## beta-gallium oxide (#12), Tc replacing Ga, charge +3, spin 1/2, on the Ga site with 4 O at a mean 1.84 Å, about Cs symmetry, nucleus: O with 1 Tc at 1.75 Å and 1 Ga at 2.18 Å, 1.75 Å from the atom with the most spin
DFT-HSE06 results
site-projected net spin of p character (PAW sphere): 0.031 electrons

## V_O defect in amorphous In-Al-Zn oxide, In/Al/Zn = 3/1/2, site-averaged
HSE06 (relaxed in HSE06) results
remark: a learned potential made the glass; not checked against measurements
lowest one-hop vacancy diffusion barrier, q = +2: 0.63 eV

## Rh(hfac)(CO)2 adsorbed on Rh(211) precovered with 5.6 Al per nm², 1.78 nm² cell, hfac: hexafluoroacetylacetonate
RPBE//rev-vdW-DF2 results
remark: the same calculation in rev-vdW-DF2 missed its lab check on clean surfaces; it may split as it lands; it binds differently on the clean surface
shift in adsorption energy vs. the clean surface (positive if weaker): -1.42 eV

## Si solute at the Σ19(331)[1-10] STGB in fcc Al, areal solute density 1.15 atoms/nm²
DFT-PBEsol results
remark: the same calculation in r2SCAN missed its lab check
energy change on moving the solute from its most stable bulk Al site to the most stable segregation site (negative if bound): -0.26 eV

## m-hafnium oxide, Hg replacing Hf, q = -3, S = 1/2, approximately C1 symmetry
DFT-HSE06 results
remark: this charge is never the stable one
total net spin on hafnium atoms: 0.09 electrons
total net spin on mercury atoms: 0.46 electrons
total net spin on oxygen atoms: 0.46 electrons

## dissociation of adsorbed cyclo[CH2CH2CH2CHCH] into adsorbed cyclo[CH2CH2CHCHCH] and adsorbed H on the Al-terminated D023 ZrAl3(110) slab
optB88-vdW//rev-vdW-DF2 results
remark: not checked against measurements
ΔE_rxn (species adsorbed separately): 0.19 eV

## Be on Ta's site in amorphous Ni50Ta50, mean over sites
DFT-r2SCAN results
remark: not checked against measurements; a learned potential made the glass; only 2 sites gave a value
substitution energy relative to bulk Be and bulk Ta: -0.04 eV

## unmodified tantalum (110), ordered monolayer of C6H6O (R-OH → RO* + ½ H2, R = phenyl), molecular coverage 3.72 nm⁻², 2 per periodic cell
r²SCAN+rVV10 on rev-vdW-DF2 geometries results
remark: this kind of calculation missed its lab check; such changes were mostly too negative; a ring has leant over, and binds through its carbons
change in work function after coating (Δφ): -2.05 eV

## W2C (P-31m), F trapped at a vacancy of W
RPBE on rescaled r²SCAN geometries results
remark: not checked against measurements
base-10 logarithm of the number of vacancies per host atom needed to bind half of the fluorine atoms at 100 °C: -26.7
base-10 logarithm of the number of vacancies per host atom needed to bind half of the fluorine atoms at 400 °C: -14.8
base-10 logarithm of the number of vacancies per host atom needed to bind half of the fluorine atoms at 800 °C: -9.3

## zinc-blende Si0.5Ge0.5, Cu replacing Si, atomically ordered alloy, net magnetization 1 μB/cell (q = 0), 0 μB/cell (q = -1)
DD-r²SCAN results
remark: the spin is unsure
(1−/0) level relative to the valence band maximum: 0.30 eV
(1−/0) level's depth below the conduction band minimum: 0.80 eV

## θ-alumina, pair made of Hf replacing Al and Si replacing Al, ground-state configuration in each charge state
DFT-HSE06 results
remark: not checked against measurements
defect relaxation volume for q = 0: 13.2 Å^3
slope of the defect formation energy versus biaxial strain in the (001) plane (tensile positive) for charge state 0: -102 meV/%
dE_f/dε (uniaxial stress ∥ [100], tensile ε > 0, q = 0): 45 meV/%

## hafnon (hafnium silicate), Sb replacing Hf, charge 0, spin 1/2, about D2d symmetry, nucleus: O with 1 Si at 1.62 Å and 2 Hf at 2.11 to 2.27 Å, 4.54 Å from the atom with the most spin, mean of 4 alike
DFT-HSE06 results
remark: this charge is never the stable one
Fermi contact hyperfine coupling a_iso of ¹⁷O: -7.05 MHz
¹⁷O anisotropic hfi parameter (A∥ − a)/2: -1.84 MHz
integrated spin magnetization in the atom's Voronoi volume: 0.010 electrons
integrated s spin density inside the atomic PAW sphere: 0.001 electrons
site-projected net spin of p character (PAW sphere): 0.008 electrons